PET-OMAD-S (machine-learned potential) gives the neutral Ge vacancy (site 1 of 3) in Si2CGe in P3m1, no. 156 (36 atoms per supercell, pure elements as reference) (remark: doubtful: the cell isn't fully relaxed) an energy of formation of -0.25 eV.

DFT-PBEsol predicts that Al incorporated on the Ge sublattice in rhombohedral cesium germanium bromide in R3m, no. 160 (1-in-7 replacement) has an energy of substitution of -0.42 eV.